r²SCAN predicts that F(i) in titanium arsenide (space group P63/mmc, hexagonal) has a binding energy of one added F atom of 1.06 eV, a volume that one added F atom takes up of 10.8 Å³ and a change of the cell's net moment with one F atom added of 0.00 μB.
r²SCAN predicts that F(i) in Sr2AuGe2 (space group C2/m, monoclinic) has a binding energy of one added F atom of 5.05 eV, a volume that one added F atom takes up of 4.0 Å³ and a change of the cell's net moment with one F atom added of 0.00 μB.
r²SCAN predicts that F(i) in MgRu2O6 (space group P42/mnm, tetragonal) (remark: with one O atom pushed out of its site, with the framework broken) has a binding energy of one added F atom of -0.47 eV.
r²SCAN predicts that interstitial F in Sr3Y(BO3)3 (space group R-3) has a binding energy of one added F atom of 1.08 eV, a volume that one added F atom takes up of 4.1 Å³ and a change of the cell's net moment with one F atom added of 1 μB.
r²SCAN gives F(i) in FeAl6 (space group Cmcm, orthorhombic) a binding energy of one added F atom of 2.85 eV, a volume that one added F atom takes up of 9.1 Å³ and a change of the cell's net moment with one F atom added of 0.00 μB.
revTPSS gives F(i) in monoclinic Pt3Si a binding energy of one added F atom of -0.52 eV, a volume that one added F atom takes up of 11.7 Å³ and a change of the cell's net moment with one F atom added of 0.00 μB.
r²SCAN predicts that F(i) in Lu2Ru2O7 (space group Fd-3m, cubic) has a binding energy of one added F atom of 0.91 eV, a volume that one added F atom takes up of 8.5 Å³ and a change of the cell's net moment with one F atom added of 1 μB.
r²SCAN predicts that F(i) in Nb2Be3Si (space group Fmmm, orthorhombic) has a binding energy of one added F atom of 0.56 eV, a volume that one added F atom takes up of 9.1 Å³ and a change of the cell's net moment with one F atom added of 0.00 μB.
r²SCAN predicts that F(i) in Co8Ga (space group I4/mmm, tetragonal) has a binding energy of one added F atom of -0.73 eV, a volume that one added F atom takes up of 14.2 Å³ and a change of the cell's net moment with one F atom added of 0.82 μB.
r²SCAN gives interstitial F in SrMg5Ge2 (space group Immm) a binding energy of one added F atom of 5.08 eV, a volume that one added F atom takes up of 5.0 Å³ and a change of the cell's net moment with one F atom added of 0.00 μB.
r²SCAN gives F(i) in AgSn2Sb3 (space group Cc, monoclinic) a binding energy of one added F atom of 2.93 eV, a volume that one added F atom takes up of -1.9 Å³ and a change of the cell's net moment with one F atom added of 0.00 μB.
r²SCAN predicts that F(i) in Hf3Si (space group P42/n, tetragonal) has a binding energy of one added F atom of 3.52 eV, a volume that one added F atom takes up of 6.8 Å³ and a change of the cell's net moment with one F atom added of 0.00 μB.
r²SCAN+rVV10 predicts that F(i) in Sc3SbTe3 (space group I4132, cubic) has a binding energy of one added F atom of 2.72 eV, a volume that one added F atom takes up of 21.0 Å³ and a change of the cell's net moment with one F atom added of 0.00 μB.
r²SCAN predicts that F(i) in La3Ni2Cu3 (space group Cmcm, orthorhombic) has a binding energy of one added F atom of 5.18 eV, a volume that one added F atom takes up of 4.1 Å³ and a change of the cell's net moment with one F atom added of 0.00 μB.
r²SCAN predicts that interstitial F in ScO (space group Pmmn) has a binding energy of one added F atom of 5.32 eV, a volume that one added F atom takes up of 11.0 Å³ and a change of the cell's net moment with one F atom added of 1.01 μB.
r²SCAN predicts that interstitial F in IrN2 (space group P21/c) (remark: may include the filling of a band) has a binding energy of one added F atom of -3.88 eV.